First-principles data

[DFT (r2SCAN)] TaInTlKSe4 in No. 23: volume = 31 Å³ per atom
[PET-MAD-S 1.6 (machine-learned potential)] SnCd6S3Te4 in Imm2 (remark: without LO-TO splitting): highest zone-center phonon = 274 cm⁻¹
[r2SCAN+D3(BJ)] ZrTi2S3H3Br3 in Cm: volume = 16 Å³ per atom
[DFT (r2SCAN)] PtIrW2 in No. 123: volume = 15 Å³ per atom
[DFT (LDA)] Cu5Si in No. 155, on the lattice of Cu5Ge: density of states within about 0.2 eV of the Fermi level = 0.284 states/eV per atom
[DFT-PBEsol] PuCs2Br3Cl3 in No. 1: longitudinal speed of sound in a polycrystal = 1.991 km/s, transverse speed of sound in a polycrystal = 1.030 km/s, elastic Debye temperature = 106.0 K
[rMS-RPBEl] CdLiRbSeS in No. 20: energy of mixing from RbLiCdS2 and RbLiCdSe2 in the I-4m2 structure = 2.137 meV/atom
[TASK] RhKS2 in No. 166: hole mass (harmonic mean over directions) = 1.609 m_e
[hybrid DFT (HSE06)] PdNaCsH2 in No. 107, -1.5% biaxial strain in the (001) plane: theoretical band gap = 0.8 eV
[DFT-PBEsol] AlInCu2O4 in No. 12: shear modulus (Hill average) = 54.08 GPa, Young's modulus (Hill average) = 145.2 GPa, Poisson's ratio (Hill average) = 0.342, longitudinal speed of sound in a polycrystal = 6.206 km/s, transverse speed of sound in a polycrystal = 3.039 km/s
[PET-OMat-S+D3(BJ) (machine-learned potential)] ThMgN2 in No. 59: volume = 15 Å³ per atom
[DFT-PBEsol] InScY2N4 in No. 65, +2.4% biaxial strain in the (001) plane, other dimensions held: energy relative to the unstrained cell = 19.34 meV/atom, mean in-plane stress, positive in tension = 9.291 GPa
[DFT (r2SCAN)] K2TeS3 in No. 9: static dielectric constant = 7
[optB86b-vdW] MgBe2Se2S in Cc: hole mass (harmonic mean over directions) = 0.487 m_e, energy of mixing from MgBe2Se3 and MgBe2S3 in the Cc structure = -6.818 meV/atom
[hybrid DFT (HSE06)] ScCuSe2 in R-3m: theoretical smallest direct gap = 2.707 eV
[BLYP] In2La3 in No. 71 (remark: doubtful: it relaxed to a cell whose proportions differ from the given one's by over 8%; without LO-TO splitting): highest zone-center phonon = 124 cm⁻¹
[HSE06+D3] Hf2Cl4I3Br in P1: highest zone-centre vibration of the computed cell = 295.8 cm⁻¹, energy of mixing from HfCl2Br2 and HfCl2I2 in the P2/c structure = 1.092 meV/atom
[HSE03] FeMn2Si in No. 216 (remark: not the ground state): theoretical band gap = 0.0 eV
[DFT (r2SCAN)] Al2InN3 in No. 164, +2% uniaxial strain along [1-100]: lattice constant a = 3.041 Å, lattice constant c = 7.442 Å, density = 5.953 g/cm³, mean distance to the nearest neighbour = 2.088 Å, shortest distance from N to its first shell of neighbours = 2.048 Å, longest distance from N to its first shell of neighbours = 2.288 Å
[GLLB-SC] Cd3MgSe2Te2 in No. 35: electron effective mass = 0.13 electron masses
[PET-MAD-S 1.6 (machine-learned potential)] SnCdAg2S3Se in No. 8 (remark: without LO-TO splitting): highest zone-center phonon = 319 cm⁻¹
[DFT-PBEsol] RhIrMo2 in No. 139: elastic constant C13 = 218.1 GPa, elastic constant C33 = 537.2 GPa, elastic constant C44 = 224.2 GPa, Drude plasma energy (mean over directions) = 7.416 eV, Drude plasma energy (in the basal plane) = 7.632 eV, Drude plasma energy (along c) = 6.965 eV
[DFT (r2SCAN)] spinel Ga2CuO4 in No. 227: mean distance to the nearest neighbour = 1.975 Å, lattice constant a = 8.321 Å, mean distance from Ga to its 6 nearest neighbours = 1.988 Å; vs experimental value: a = 8.304 Å (spinel)
[vdW-DF-cx] InAu2Ca in No. 123: volume = 21 Å³ per atom